We ran a mean-field microkinetic model on rev-vdW-DF2 (worse than guessing on published processes) on thermal ALD of Ru on Ru(0001) using Ru(p-cymene)(CHD) and HCOOH (doses: 10 Pa for 2 s then 100 Pa for 10 s, with 5 s purges, chd: 1,3-cyclohexadiene, cymene: p-cymene) (remark: this model missed its lab check; the model has no sink for the precursor's carbon, so any that stays limits growth; no growth of Ru, with solid C favoured; that may be false, as this functional puts deposition too far uphill) and found that its net Ru deposition per ALD cycle at 200 °C is 0.00 atoms/nm² and its net Ru deposition per ALD cycle at 300 °C is 0.031 atoms/nm².